Calculations on Co1 Ga1 Ti2 (P4/mmm) with DFT-HSE06 yield a density of states N(E) averaged over approximately E<sub>F</sub> ± 0.4 eV of 0.551 states/eV per atom.

With HISS, we obtain for Ge1 Ni2 Pt2 Si1 (P4mm) a density of states N(E) averaged over approximately E<sub>F</sub> ± 0.4 eV of 0.099 states/eV per atom.